Calculated properties

## Sr2CaTi3O9 (Fmm2)
r²SCAN results
effective hole mass along the crystallographic c axis: 1.2 mₑ
a-axis hole effective mass: 2.8 mₑ
hole effective mass along [010]: 3.4 mₑ

## Rb2KInF6 (I4/m)
r²SCAN results
in-plane (ab) hole effective mass: 6.2 mₑ
effective hole mass along the crystallographic c axis: 8.9 mₑ

## RaFe2Se3 (Pm)
r2SCAN+rVV10 results
effective hole mass along the crystallographic c axis: 1.3 mₑ
hole effective mass along [010]: 7.4 mₑ
m_h* normal to the bc plane: 9.6 mₑ

## Na2InAlF6 (R3)
r²SCAN results
in-plane (ab) hole effective mass: 4.2 mₑ
effective hole mass along the crystallographic c axis: 24 mₑ

## hexagonal BaAl2O4 (P6_3)
r²SCAN results
in-plane (ab) hole effective mass: 27 mₑ
effective hole mass along the crystallographic c axis: 2.7 mₑ

## SrCa(CO3)2 (C2/c)
r²SCAN results
hole effective mass along [010]: 1.7 mₑ
effective mass of holes in a direction inclined at 2° to [101]: 1.8 mₑ
effective mass of holes in a direction inclined at 16° to [10−1]: 14 mₑ

## AlVO3 (P-1)
r2SCAN+U results
hole mass 38° off the (010) normal: 3.9 mₑ
m_h* (26° from a*): 11 mₑ

## Rb2Se2S (Cmc2_1)
r2SCAN+rVV10 results
a-axis hole effective mass: 1.9 mₑ
effective hole mass along the crystallographic c axis: 3.0 mₑ

## HfZrO4 (P2_1)
r²SCAN results
hole effective mass at 2° from the c* axis: 1.2 mₑ
hole effective mass along [010]: 2.7 mₑ
effective hole mass along a direction 2° from the a axis: 7.6 mₑ

## C9H6O7Sr (P-1)
r2SCAN+rVV10 results
effective hole mass along a direction 24 degrees from the crystallographic b axis: 2.6 mₑ
effective mass of holes in a direction inclined at 2° to [1−1−1]: 5.8 mₑ
effective hole mass along a direction 31° from the a axis: 25 mₑ

## KNa3RuO5 (C2/m)
r²SCAN results
hole effective mass along [010]: 11 mₑ
effective hole mass along a direction 2° from the a axis: 43 mₑ

## La3BeVS7 (P6_3)
r²SCAN results
in-plane (ab) hole effective mass: 8.0 mₑ
effective hole mass along the crystallographic c axis: 0.66 mₑ

## Tl2SrPuCl8 (P2/m)
r2SCAN+rVV10 results
m_h* (3° from a*): 0.66 mₑ
m_h at 3° to [001]: 1.3 mₑ
hole effective mass along [010]: 1.7 mₑ

## Li2MgSiS4 (Pmn21)
r²SCAN results
a-axis hole effective mass: 0.71 mₑ
effective hole mass along the crystallographic c axis: 4.0 mₑ
hole effective mass along [010]: 45 mₑ

## RbAgAc2F8 (Pmmm)
r²SCAN results
hole effective mass along [010]: 14 mₑ
a-axis hole effective mass: 14 mₑ

## SrCaGaGeN (P2_1/m)
r²SCAN results
hole effective mass along [010]: 0.082 mₑ
effective hole mass along the crystallographic c axis: 1.1 mₑ
m_h* normal to the bc plane: 1.8 mₑ

## Ge3Te2Se (Pmmn)
r2SCAN+rVV10 results
a-axis hole effective mass: 0.055 mₑ
hole effective mass along [010]: 0.18 mₑ
effective hole mass along the crystallographic c axis: 0.47 mₑ

## NH4CuWSe4 (P1)
r2SCAN+rVV10 results
effective hole mass along a direction 15° from the a axis: 0.71 mₑ
effective mass of holes in a direction inclined at 20° to [01−1]: 2.2 mₑ
effective mass of holes in a direction inclined at 14° to [1−1−1]: 8.2 mₑ

## Na2Cr2TiSe6 (C2/m)
r²SCAN results
hole effective mass along [010]: 0.63 mₑ
a-axis hole effective mass: 0.65 mₑ
out-of-plane hole effective mass (⊥ ab): 16 mₑ

## C10H13ClO2 (P2_1)
r2SCAN+rVV10 results
a-axis hole effective mass: 2.7 mₑ
hole effective mass along [010]: 5.8 mₑ

## Sr2CuF7 (C2/c)
r²SCAN results
m_h at 11° to [001]: 24 mₑ
m_h* (11° from a*): 48 mₑ

## K2BeSnCl6 (R3)
r2SCAN+rVV10 results
in-plane (ab) hole effective mass: 19 mₑ
effective hole mass along the crystallographic c axis: 3.5 mₑ

## K5SbO5 (C2)
r²SCAN results
effective hole mass along the crystallographic c axis: 1.8 mₑ

## SrRhF6 (R-3)
r²SCAN results
in-plane (ab) hole effective mass: 11 mₑ
effective hole mass along the crystallographic c axis: 15 mₑ